r2SCAN gives a neutral vacancy on the Au sublattice (V_Au) (12-fold site) in Au7AgSn2Sb2 (No. 12) (24 atoms/cell) an electronic density of states near the Fermi level (within about 0.4 eV) of 0.394 states/eV per atom.